When Pd3Sc2Mg (P-3m1) is calculated with WC (remark: doubtful: it includes the strain energy of another functional's geometry), the formation energy from the elements is -0.88 eV atom⁻¹.

We ran r²SCAN on LiFeHf2O6 (R3) (remark: doubtful: two programs disagree under PBEsol) and found that its formation energy from the elements is -2.92 eV atom⁻¹.

When Cu2Ni (P-3m1) is calculated with r²SCAN, the formation energy from the elements is 0.02 eV atom⁻¹.

We ran DFT-LDA on β-Sr2SiO4 (P21/c) (remark: doubtful: it includes the strain energy of another functional's geometry) and found that its formation energy from the elements is -3.41 eV atom⁻¹. Experimentally, it has a formation enthalpy of -2329 kJ/mol (monoclinic).

We ran HSE on a sheet of MnGeSe4 (P2/m) (1 ML) (remark: doubtful: it includes the strain energy of another functional's geometry) and found that its formation energy from the elements is -0.32 eV atom⁻¹.

When Zn2Hg2S3Te (P3m1) is calculated with r²SCAN, the formation energy from the elements is -0.46 eV atom⁻¹.

When Au8Sn (I4/mmm) is calculated with DFT-LDA (remark: doubtful: it includes the strain energy of another functional's geometry), the formation energy from the elements is 0.00 eV atom⁻¹.

When a sheet of orthorhombic antimony sulfide (1 ML) is calculated with DFT-LDA (remark: doubtful: it includes the strain energy of another functional's geometry), the formation energy from the elements is -0.25 eV atom⁻¹.

When SnCdAsSb (Cc) is calculated with GGA-PBEsol, the formation energy from the elements is -0.03 eV atom⁻¹.

When Pb5Ba3O8 (I4mm) is calculated with SevenNet-0+D3(BJ) (machine-learned potential), the formation energy from the elements is -1.70 eV atom⁻¹.

We ran rev-vdW-DF2 on Ga2SbS4 (I4/m) (remark: doubtful: it includes the strain energy of another functional's geometry) and found that its formation energy from the elements is -0.52 eV atom⁻¹.

We ran r²SCAN on SrTeH2F4 (P-1) and found that its formation energy from the elements is -1.77 eV atom⁻¹.